[DFT-r2SCAN] 2H-AlN, defect pair of a Si substitutional on Al and a Li substitutional on Al, C1-symmetric defect with net charge 0: defect bond length d_Si-N (shortest) = 1.713 angstrom, interatomic distance d_Li–N from the defect Li, averaged over 3 adjacent N atoms = 1.978 angstrom, net spin magnetic moment = 1 μB